DFT results

TASK on r2SCAN geometries run on InAs (F-43m) at a substitutional Si doping level of 2.8×10²⁰ cm⁻³ (In-site dopant fraction x = 1.56%), periodic doping, neutral charge state, lattice vectors held at pristine r2SCAN+rVV10 values, SOC off (remark: not checked against measurements) finished: Fermi level relative to the conduction band minimum in the rigid-band model of the undoped host with the same number of electrons = 1.131 eV, Fermi-level density of states N(E_F) for the same number of electrons in rigid host bands = 1.2e+21 per eV per cm³
LAK with a full core hole on r2SCAN geometries run on amorphous 1:1:4 indium-gallium-zinc oxide, O atom (neighbours Ga at 1.84 Å (which has 4 O), Zn at 1.94 Å (4 O), Zn at 2.00 Å (4 O), In at 2.41 Å (5 O)), undefected host, quenched structure no. 3, broadening width 1 eV, energies corrected to reproduce the experimental peak in ZnO (remark: not checked against measurements; a learned potential made the glass) finished: oxygen K-edge photoabsorption cross section at peak 1 of 2 = 1.04 Mb, O K-edge XAS peak cross-section (peak 2 of 2) = 0.41 Mb
r2SCAN ΔSCF run on amorphous InGaZnO4 of low density (5.24 g/cm³), Ga atom (with a share of the trapped electrons; neighbours O at 1.85, 1.86 and 1.97 Å; nearest metal Ga at 2.67 Å; 1.67 Å from the defect) at an O vacancy (charge 0; the missing O was bonded to 2 Ga and 1 Zn; nearest metals Ga at 1.6 Å, Ga at 1.7 Å, Zn at 2.6 Å, Ga at 3.3 Å and Zn at 3.5 Å) (remark: not checked against measurements; a learned potential made the glass) finished: Ga 2p XPS binding energy shift vs. the mean over Ga atoms in the defect-free film = -0.25 eV
LAK + defect scattering theory run on scandium trialuminide in Pm-3m, Re_{Sc} defect (remark: not checked against measurements) finished: Δρ_0/c in the dilute limit = 21.8 μΩ cm per at.%
r2SCAN+rVV10 run on wurtzite AlN doped with Si (6.25% of cation sites), charge-compensated by cation vacancies (2.08% of cation sites), single-domain (0001) epitaxial film, -2% biaxial strain, alloy modeled by one Al44Si3N48 SQS (remark: this method missed its lab check) finished: clamped-film piezoelectric coefficient d33,f along the film normal = 2.74 pm/V
rev-vdW-DF2 run on a bilayer of H-WSTe (S-W-Te from the bottom) on MoSe2 in AbA CbC stacking, sites lettered from the bottom, anions in capitals, strained to a common lattice (remark: not checked against measurements) finished: out-of-plane potential difference (top minus bottom, in vacuum) = 1346.2 mV, rigid-layer shear (C) mode frequency = 14.4 cm⁻¹, interlayer breathing frequency ω_LB in the rigid-layer model = 26.0 cm⁻¹
r2SCAN+rVV10 run on orthorhombic Pca2_1 ZrO2 with La and Si on 6.25% and 3.12% of the cation sites and compensating V_O on 1.56% of the O sites, no applied stress, random alloy modelled by one Zr29La2SiO63 SQS, single-domain, axis convention: 1 the longest axis, 3 parallel to P on the fluorite-referenced branch (remark: not checked against measurements) finished: effective piezoelectric coefficient d33,f of a clamped film along c = -6.15 pm/V
HSE06 (partly with r2SCAN force constants) + T-matrix and Boltzmann transport run on cassiterite (stannic oxide), In_{Sn} defect, net charge -1 per defect, number density 1 x 10^20/cm^3, scattering by free charge carriers excluded (remark: the same calculation in r2SCAN missed its lab check on dopants that give free carriers) finished: mean inverse phonon lifetime at 1.5 THz from the defect mass difference alone = 0.00092 ns⁻¹, mean inverse phonon lifetime at 2 THz from the defect mass difference alone = 0.0035 ns⁻¹, mean inverse phonon lifetime at 3 THz from the defect mass difference alone = 0.031 ns⁻¹, mean inverse phonon lifetime at 4 THz from the defect mass difference alone = 0.17 ns⁻¹, mean inverse phonon lifetime at 6 THz from the defect mass difference alone = 0.18 ns⁻¹, mean inverse phonon lifetime at 8 THz from the defect mass difference alone = 0.098 ns⁻¹
RPA+rSE@PBEsol//r2SCAN+rVV10 run on EtOH adsorbed on amorphous Si3N4 with 4.3 NH2 and 4.3 NH per nm², coverage 0.86 per nm², intact (remark: not checked against measurements; one small patch, and a learned potential made the glass; the surface is metastable, as it has a lower form) finished: adsorption energy (negative if bound) = -0.79 eV
PBEsol + dilute-defect thermodynamics run on vanadium disilicide in P6222, Si_{i} defect (remark: not checked against measurements) finished: low-temperature effective formation energy at exact stoichiometry = 4.73 eV
B2GP-PLYP-D3(BJ)//ωB97X-D3(BJ) run on gaseous Al(OMe)2, name: dimethoxoaluminium (remark: not checked against measurements) finished: first vertical ionization energy = 8.03 eV, IE_ad = 6.75 eV, vertical EA = 0.97 eV, adiabatic electron affinity (EA_a) = 1.37 eV, anion vertical electron detachment energy (VEDE) = 1.75 eV
LDA run on Be-alloyed rock-salt MgO containing 2 Be in place of Mg per 16 formula units, lowest arrangement found, stress-free, space group Cc, pseudocubic axes a ≤ b ≤ c (remark: not checked against measurements) finished: cell parameter a = 4.122 Å, b-axis length = 4.133 Å, cell parameter along the c axis = 4.163 Å, volume per formula unit = 17.74 Å³, maximum deviation of the cell angles from 90° = 0.4 degrees
PBE0-D3(BJ)/SMD//B3LYP-D4 run on silicon nitride wet-etch step in which H2O cleaves the Si-N bond of the model cluster Si(NH2)3-N(SiH3)2 in aqueous solution, +3 explicit H2O, pure H2O, associative (remark: this method missed its lab check) finished: free energy of the pre-reaction complex with respect to the isolated reactants at 25 °C = 3.7 kJ/mol, ΔG of TS1 for Si-O bond formation at 25 °C with respect to the separate reactants = 77.0 kJ/mol, free-energy difference at 25 °C (first intermediate, an adduct, minus separated reactants) = -3.9 kJ/mol, ΔG(separated reactants → adduct Int2) at 25 °C = 52.4 kJ/mol, ΔG(TS3, Si–N cleavage) vs. separated reactants at 25 °C = 62.9 kJ/mol, relative Gibbs energy of the post-reaction complex (25 °C, separated reactants as zero) = -45.1 kJ/mol
r2SCAN+rVV10//rev-vdW-DF2 run on H2* dissociation to 2 H* on Mo(111) (remark: the same calculation in rev-vdW-DF2 missed its lab check) finished: activation barrier relative to the adsorbed reactant = 0.07 eV, saddle-point energy with respect to the gaseous reactant = -0.23 eV
ωB97M-V/SMD//B3LYP-D4 run on the aqueous cleavage of the Si-O bond of Si(OSiH3)F2-OSiH3 (a cluster model of SiO2) by HF with H3O⁺, 3 further explicit waters, etchant at 1 mol/L, its parts already together, associative path (remark: this method missed its lab check; the change with temperature is unreliable) finished: maximum Gibbs energy rise from the reactants or any minimum to a later transition state at 80 °C = 58.6 kJ/mol, base-10 logarithm of the per-bond Eyring rate in s⁻¹ at 80 °C and a pre-associated etchant concentration of 1 mol L⁻¹ = 4.2
r2SCAN ΔSCF on r2SCAN+rVV10 geometries run on hydroxylated (-111) surface of monoclinic HfO2 with 2.3 terminal and 2.3 bridging OH groups per nm², surface Hf atom (bonded to 6 O, and to N of the adsorbate; 1.8 Å below the adsorbate-free surface's top heavy atom) beside intact adsorbed HNMe2, coverage = 0.76/nm2 (remark: its lab check passed, but had no case like this; its calibration, in a metal, may not carry over; less sure for a transition metal in a compound) finished: Hf 4f7/2 core-electron binding energy (CEBE) from the adsorbate-free substrate's vacuum level on a scale anchored to one measured line = 21.45 eV